Calculated properties

Crystal & Symmetry & Case & Theory & Remark & Result \\
\hline
sixfold-coordinated site on GaF3(01-12) & - & reaction Ga* + 3 F* + 2 Hhfac(g) → Ga vacancy + GaF(hfac)2(g) + 2 HF(g) at a top Ga atom (originally bonded to 6 F), lateral cell area of 2.01 nm² & HSE06-D3(BJ)//r2SCAN+rVV10 & r2SCAN+rVV10 missed its lab check on which materials etch & energy of the overall reaction per atom removed 3.12 eV \\
bare (110) face of InP & - & reaction PH2C(CH3)3(g) → PHC(CH3)3* + H* (dissociative adsorption; PHC(CH3)3 goes to the In atom and H to the P atom) at two bonded surface atoms (bare In and bare P), periodic cell with a 1.47 nm² cross section & HSE06-D3(BJ)//r2SCAN+rVV10 & not checked against measurements & adsorption energy E_ads of the reactant (negative = exothermic) -1.35 eV; reaction energy ΔE_r with respect to the isolated reactants -1.08 eV \\
clean Cu(110) surface after uptake of 5.6 Cl atoms/nm² & - & removal of one surface atom as CuCl(g), lateral cell area of 0.72 nm² & r2SCAN+rVV10 & not checked against measurements; an upper bound & energy required for removal at the least strongly held site found, any ligands being taken from the surface 4.40 eV \\
N on O's site in amorphous In-Ga oxide (In:Ga = 1:2) & - & at an O site originally bonded to Ga at 1.84 Å, In at 2.11 Å, In at 2.19 Å, Fermi level at the conduction band minimum, against ½N2 and ½O2 & DD-PBE0 & a learned potential made the glass; not checked against measurements, and a related check on crystals missed; one site in one model; includes a lasting rearrangement of the glass & defect formation energy E^f[X^q] for q = +1 5.81 eV \\
bare Ru(0001) versus methylated amorphous SiO2 (a model of SiOCH), with 2.8 Si-CH3 and 1.4 OH per nm² & - & initial uptake of tricarbonyl(2,3-dimethylbutadiene)ruthenium with no inhibitor, precursor at 10 Pa & transition-state theory on rev-vdW-DF2//r2SCAN+rVV10 (no better than guessing on published processes) & this method missed its lab check on sticking probabilities; first steps on ideal surfaces, not a film's selectivity; one patch of a glass that a learned potential made; the slab may have a lower form; this approach missed its lab check on selectivity; uptake on Ru(0001) may be too high; uptake on SiOCH may be too low & log10 uptake rate on Ru(0001) minus log10 uptake rate on SiOCH at 150 °C 14.3 \\
dissociative electron attachment to gas-phase LaBr2(NH2) producing LaBr2⁻ and NH2 & - & - & ωB97M-V//ωB97X-D3(BJ) & not checked against measurements & thermochemical onset at 0 K 2.94 eV \\
the gas-phase reaction Co(iPr-amd)2 + H2 → CoH(iPr-amd) + HiPr-amd & - & iPr-amd: N,N'-diisopropylacetamidinato & ωB97M-V//PBE0-D3(BJ) & not checked against measurements; the saddle lies below the separated products; oxidative addition wasn't searched & single-step enthalpy of the transition state relative to separated reactants at 298 K 72.9 kJ mol⁻¹; single-step Gibbs energy of the transition state relative to separated reactants at 298 K and 1 bar 113 kJ mol⁻¹; single-step Gibbs energy of the transition state relative to separated reactants at 500 K and 1 bar 141 kJ mol⁻¹; single-step Gibbs energy of the transition state relative to separated reactants at 700 K and 1 bar 168 kJ mol⁻¹ \\
Si(100)-(2×1) with the dangling bond of every dimer atom saturated by one H & - & O atom (in C8H11O2Si; bonded to C and Si; one of 2 alike) of the adsorbed product of the step Si-H* + SiPh(OMe)3 → Si-SiPh(OMe)2* + MeOH, adsorption density 0.85 nm⁻² & PBEsol ΔSCF on r2SCAN+rVV10 geometries & its lab check passed, but had no case like this; the product may have lower forms & binding energy E_b of the oxygen 1s level with respect to the vacuum level of the surface without adsorbates (calibrated to one measured line) 536.82 eV \\
m-zirconia & - & B substituting for O (B_O), substitutional on Wyckoff letter e (multiplicity 4), CN(Zr) = 3, CN(O) = 1, overall mean neighbour distance 2.21 Å & G0W0@r2SCAN + r2SCAN relaxation energies & an unsure finite-size correction; the host's gap may be too narrow; not converged with the cell's size; not checked against measurements & (+5/+3) thermodynamic transition level above the valence band edge 3.31 eV \\
surface reaction SiH2OH_ads → SiH2_ads + OH_ads over Ru(10-11) & - & - & RPBE//rev-vdW-DF2 & not checked against measurements & reaction energy at infinite separation of the adsorbed species 0.67 eV \\
substitutional Mo on the Ti site in amorphous TiSi & - & site-averaged & RPBE on r2SCAN geometries & not checked against measurements; a learned potential made the glass & substitution energy relative to bulk Mo and bulk Ti 0.72 eV \\
T-phase (P42/nmc) HfO2 (101) film with 6 layers of metal ions and vacuum on both sides & - & indexed using lattice parameters 3.6, 3.6 and 5.2 Å, nothing adsorbed, 2 Al-for-Hf substitution(s) with 1 O vacancy per 45 Å² cell, dopants at the film center & one-shot HSE06 on r2SCAN+rVV10 orbitals and geometries & not checked against measurements; the doped film is only metastable & dissolution energy of α-Al₂O₃ in the host, with monoclinic HfO2 expelled 1.060 eV per Al \\
a-InGaZnO4 & - & O atom (neighbours Zn at 2.06 Å (which has 4 O), In at 2.11 Å (5 O), In at 2.15 Å (5 O), In at 2.24 Å (6 O); 2.32 Å from the defect) at an O vacancy (charge +2; the missing O was bonded to 2 In, 1 Ga and 1 Zn; nearest metals In at 2.3 Å, In at 2.3 Å, Zn at 2.5 Å, Ga at 2.9 Å and Ga at 3.2 Å), broadened by 1 eV, energy scale aligned to the experimental peak of ZnO & LAK with a full core hole on r2SCAN geometries & not checked against measurements; a learned potential made the glass & O K-edge XAS peak cross-section (1st of 2 peaks) 1.19 Mb; X-ray absorption cross-section σ at the 2nd of 2 O K-edge peaks 0.66 Mb \\
Cu3Au & Pm-3m & 1/6[11-2](111) slip, d = 2.16 Å between the atomic planes on either side of the cut & DFT (r2SCAN) & - & Burgers vector magnitude of the slip 1.524 Å \\
amorphous multicomponent oxide with In, Ga and Zn cations in a mole ratio of 2:2:1 & - & Ga atom (bonded to 4 O at 1.83 to 1.86 Å) (the 3rd highest in coupling of 3 such), quenched sample no. 8, free of defects & r2SCAN with semicore states & such values missed their lab check; a learned potential made the glass & gallium-71 quadrupolar coupling C_Q -10.4 MHz \\
gas-phase cleavage of BF2(OH)⁺ into BF2 and OH with charge retention on OH & - & - & ωB97M-V//ωB97X-D3(BJ) & not checked against measurements & dissociation energy at 0 K 6.59 eV \\